DFT results

Formula; Space group; System; Method; Remark; Result
tungsten mononitride; Pm-3m; diffusion of interstitial C, on the way C takes a site of N and pushes that atom out, under 1 bar each of CH4 and H2, as if the solution stayed dilute and no compound formed; RPBE + harmonic transition-state theory on rescaled r2SCAN geometries and vibrations; "not checked against measurements; a lower path may have been missed; reaching this path from the most stable site may cost more"; "base-10 logarithm of the permeability in atoms per meter per second at 100 °C -60.7; base-10 logarithm of the permeability in atoms per meter per second at 400 °C -21.1"
Al(CH3)3 adsorbed on Mo(321) already carrying 6.3 Br adatoms per square nanometre; -; 1.11 nm² cell; rev-vdW-DF2; an adsorbed state may be short-lived; "smallest bond length between Al of the adsorbate and Mo of the surface 2.67 Å; smallest bond length between C of the adsorbate and Mo of the surface 2.33 Å; smallest bond length between H of the adsorbate and Mo of the surface 2.17 Å; max. Al-C bond length (adsorbate) 2.21 Å"
2H-WSe2 (P63/mmc) with F on 6.25% of the Se sites (2.0×10²¹ cm⁻³); -; bulk layered crystal, periodic array of neutral dopants, at the undoped r2SCAN+rVV10 lattice, site symmetry m, no spin-orbit coupling; LAK on r2SCAN+rVV10 geometries; "not checked against measurements; another form is close in energy, and other methods may prefer it; one dopant per cell can't show mixed charge states"; number of free carriers per dopant atom in the host bands 0.00
α-cristobalite SiO2(101) surface with 4.9 single silanol groups per nm²; -; "band of the antisymmetric Ru-C stretch of C bonded to O and Ru (mixed with the torsion of OH bonded to Si; one mode per cell) at the reacting site after the step Ru(chd)(CO)3 → Ru(chd)(CO)2* + CO (chd = 1,3-cyclohexadiene), 1.6 nm² cell"; PBEsol; "such values missed their lab check in r2SCAN+rVV10; the product may have lower forms"; harmonic vibrational frequency 528 cm⁻¹
a-InGaO (In:Ga = 1:5); -; "O atom (neighbours Ga at 1.79 Å (which has 4 O), In at 2.00 Å (4 O); 2.5 Å from the defect) at an O vacancy (charge +2; the missing O was bonded to 4 Ga; nearest metals Ga at 2.2 Å, Ga at 2.3 Å, Ga at 3.1 Å, Ga at 3.1 Å and Ga at 3.1 Å)"; r2SCAN with half a core hole; "such values missed their lab check; a learned potential made the glass; includes a lasting rearrangement of the glass"; "ΔE_onset (O K-edge XAS, relative to the same atom without the defect) -1.84 eV; centre-of-gravity shift of the O K-edge absorption spectrum with respect to the same atom in the defect-free cell -0.47 eV"
tetragonal PTO; P4mm; Nb_{Pb}; r2SCAN with HSE06 band edges; a further charge may be stable; q_max (stable charge states) 3 e
amorphous phase of In-Ga-Zn-O with 3:2:1 cation stoichiometry; -; O atom (neighbours Zn at 1.90 Å (which has 4 O), Zn at 1.99 Å (4 O), In at 2.14 Å (6 O), In at 2.42 Å (6 O)), defect-free, quenched sample 7, 1 eV broadening, energy scale calibrated to ZnO's measured peak; r2SCAN with a full core hole; "not checked against measurements; a learned potential made the glass"; "oxygen K-edge photoabsorption cross section at peak 1 of 3 1.05 Mb; O K-edge XAS peak cross-section (peak 2 of 3) 0.68 Mb; O K-edge XANES intensity at the top of peak 3 of 3 (as a cross section) 0.60 Mb"
β-Si3N4(0001) with NH2 and NH coverages of 6.0 and 6.0 nm⁻²; -; "etch step (*N)2SnF2 + HF(g) + H2O(g) → (*N)SnF3···*NH + H2O(g) (HF adding across the Sn-N back bond, with H2O as the proton's relay; once the site has reacted with 1 HF; Sn in place of the reacting Si atom; the site also has a dative bond to *NH2), 1.50 nm² cell"; HSE06-D3(BJ)//r2SCAN+rVV10; not checked against measurements; "net energy change from isolated reactants to isolated products -0.71 eV; energy of reaction from infinitely separated reactants to surface-bound products prior to desorption -1.33 eV; energy required to desorb the volatile reaction product 0.61 eV"